Simulation summary

With PBEsol, we obtain for Cl substituting for S (next to 2 Ag and 2 As) in Ag2AsS3 (Cm) (1 in 15) a substitution energy of -0.71 eV. Calculations on As(Hg) in stannite HgCu2GeS4 (I-42m, tetragonal) (1 in every 4 substituted) with r²SCAN+rVV10 yield a substitution energy of 1.86 eV.